| Formula | System | Functional | Remark | Result |
|---|---|---|---|---|
| borophosphosilicate glass with three B and two P to 14 Si (modelled as Si28B6P4O75) | one NH3 molecule, at one cell's bottleneck, in a ring of 8 Si, 3 B, 1 P and 12 O atoms, centred 2.08 Å from the nearest atom of the undisturbed glass, closest contact H to O 1.91 Å | r2SCAN+rVV10 | not checked against measurements; the glass is a bond-switching model; a lower path may be missing; a structure isn't fully relaxed | energy barrier for diffusion along the easiest path through the glass (highest point minus lowest-energy site) 1.52 eV |
| clean molybdenum (110) versus OH-terminated amorphous SiO2 (4.1 OH/nm²) | initial uptake of Mo(C6H6)2 after the inhibitor aniline (100 Pa; a layer with a one-molecule gap in each cell wherever it stays), precursor at 10 Pa | transition-state theory on optB88-vdW//r2SCAN+rVV10 (no better than guessing on published processes) | r2SCAN+rVV10 missed its lab check on sticking probabilities; first steps on ideal surfaces, not a film's selectivity; one patch of a glass that a learned potential made; the limits are for a further step that takes 1 s or no time; the slab has a lower form; this approach missed its lab check on selectivity; uptake on SiO2 may be too low | lower limit of log_10[R_uptake(Mo(110))/R_uptake(SiO2)] at 150 °C 0.0; lower limit of log_10[R_uptake(Mo(110))/R_uptake(SiO2)] at 250 °C 0.5; lower limit of log_10[R_uptake(Mo(110))/R_uptake(SiO2)] at 350 °C 1.0; upper limit of the log10 uptake-rate ratio Mo(110)/SiO2 at 150 °C 3.4; upper limit of the log10 uptake-rate ratio Mo(110)/SiO2 at 250 °C 6.2; upper limit of the log10 uptake-rate ratio Mo(110)/SiO2 at 350 °C 8.1 |
| amorphous In-Ga-Zn-O (In:Ga:Zn = 2:1:2) | O atom (bonded to 2 Ga and 2 Zn; 3.02 Å from the defect) at an O vacancy (charge 0; the missing O was bonded to 3 In and 1 Ga; nearest metals Ga at 1.6 Å, In at 1.9 Å, In at 2.4 Å, In at 2.4 Å and Ga at 3.5 Å) | r²SCAN | such values missed their lab check; a learned potential made the glass | ¹⁷O quadrupole coupling C_Q (eQV_zz/h) 2.49 MHz; electric field gradient asymmetry parameter 0.26 |
| amorphous SiO2 with an areal OH density of 4.1 groups/nm² | reaction O-H* + O-SiH2I* → (O)2SiH2* + HI (later ligand exchange; following O-H* + SiH2I2 → O-SiH2I* + HI; the grafted Si is bonded to one O of the surface), 1.45 nm² cell | r2SCAN+rVV10 | one patch of a glass that a learned potential made | transition-state Bader charge of the reacting Si atom 2.90 e; transition-state Bader charge of the reacting I atom -0.59 e |
| Mg-Ta co-doped wurtzite AlN with 33.3% Mg and 16.7% Ta on the cation sites | stress-free, one quasi-random Al24Mg16Ta8N48 cell, single domain | r2SCAN+rVV10 | this method missed its lab check; uncertain, as one strain is very soft; functionals disagree widely | d33 42.5 pm/V |
| H atom transfer from adsorbed NH2 to the Si-terminated (112) surface of tetragonal MoSi2, leaving NH* | - | harmonic transition-state theory on rev-vdW-DF2 | this method missed its lab check on barriers | log10 of the forward rate coefficient in s⁻¹ at 200 °C -4.0; log10 of the forward rate coefficient in s⁻¹ at 300 °C -1.2; log10 of the forward rate coefficient in s⁻¹ at 400 °C 0.8; log10 of the reverse rate constant in s⁻¹ at 300 °C, per site at unit coverages -1.8 |
| the aqueous equilibrium [GeF(OH)3(H2O)] + HF ⇌ [GeF2(OH)2(H2O)2] | - | PBE0-D3(BJ)/SMD//B3LYP-D4 with no outer waters | not checked against measurements, and ωB97M-V/SMD's mean absolute error on binding constants is 8.1 log units | log K_eq at 25 °C -0.2 |
| baddeleyite-type HfO2 | Ni substituting for Hf, charge -2, spin 1, about C1 symmetry, nucleus: O with 2 Hf at 1.99 to 2.01 Å and 1 Ni at 2.05 Å, 2.05 Å from the atom with the most spin | PBEsol on HSE06 geometries | the sign means little, as η is near 1 | ¹⁷O quadrupole coupling constant -1.48 MHz |